Calculated properties

According to r²SCAN, a neutral N vacancy defect (site 2 of 3) in orthorhombic Ba1 Cu1 K2 N6 O12 (Fmmm, No. 69) (44 atoms/cell) has a computed maximum bandgap in the neighbourhood of the Fermi energy of 0.700 eV and a computed E_LUMO − E_HOMO of 0.700 eV.

At the PBEsol+SOC level, trigonal Co6 Cu1 Ni7 (P3m1, No. 156) shows an average DOS within approximately ±0.4 eV of the Fermi level of 1.176 states/eV per atom, a maximum atom-resolved spin moment of 1.690 Bohr magnetons and a highest atom-resolved orbital moment m_L in absolute value of 0.072 Bohr magnetons.

According to HSE12, the (010) surface of Cd2ZnWO6 (P21/c) (11.0 Å film) has an EA of 3.68 eV.

According to r²SCAN, Na substituting for Mg (site 3 of 3) in monoclinic Mg5 P8 (C2/m, No. 12) (1/20 substitution) has a unit cell dimension a of 6.448 Å, a unit cell dimension b of 11.11 Å, a c of 7.064 Å, a ⟨d⟩ from the doped site to its 6 NNs of 2.882 Å and a relative change in volume per atom of 1.014 %.

According to HSE, tetragonal As1 Mn1 O8 Y2 (I-4m2, No. 119) has a magnetic moment of 0.17 μB per atom.

At the GGA-PBEsol level, a neutral N-on-P antisite (4-fold site) in trigonal B1 In2 N1 P2 (P3m1, No. 156) (24 atoms/cell) shows an average DOS within approximately ±0.4 eV of the Fermi level of 0.085 states/eV per atom.

At the GGA-PBEsol level, monoclinic Au6 Hf1 Mg5 (C2/m, No. 12) shows a bulk elastic modulus of 97 GPa.

According to rVV10, Cl substituting for S in hexagonal S1 Se1 Sn1 (P63mc, No. 186) (1/8 substitution) has a substitutional energy of -0.76 eV.

At the r²SCAN level, a (1 0 0)-oriented orthorhombic Cu2 Ti1 surface (Cmcm, No. 63) (7.9 Å thick film) shows a nearest-neighbor distance averaged over all atoms of 2.557 Å, an extent of the slab's atomic coordinates along the surface normal of 6.736 Å and a shortest interatomic distance d_min of 2.537 Å.

According to HSE, a (1 0 0)-oriented orthorhombic As2 Ga5 P3 surface (Imm2, No. 44) (3.9 Å thick film) has a surface energy per unit area of 0.60 J/m2.

At the rev-vdW-DF2 level, monoclinic Hf2 S6 Se1 Te1 Zr2 (Cm, No. 8) shows an E_f of -1.56 eV/atom.

At the HSE level, the (11-20) surface of Na2ZrTeO6 (R-3) (5.5 Å film) shows a surface energy per unit area of 1.10 J/m2.

At the r²SCAN level, a (0 1 0)-oriented orthorhombic Al3 La3 Si1 surface (Imm2, No. 44) (8.8 Å thick film) shows a surface energy per unit area of 1.19 J/m2.

According to rev-vdW-DF2, orthorhombic Al1 Cu1 Ga1 Hf1 (Pmmm, No. 47) has an average DOS within approximately ±0.4 eV of the Fermi level of 0.355 states/eV per atom.

At the LDA level, a neutral Mo self-interstitial in monoclinic Mo1 S2 Ta1 Te2 (Pm, No. 6) (24 atoms/cell) (remark: doubtful: the cells may differ in a second way, such as a distortion that only some of them made, so their differences needn't come from the stated change) shows an average DOS within approximately ±0.4 eV of the Fermi level of 0.418 states/eV per atom.

At the r²SCAN level, Al substituting for Si in Ag2ZnSiTe4 (I-42m) (1 in 5) (remark: doubtful) shows a substitutional energy of -1.22 eV.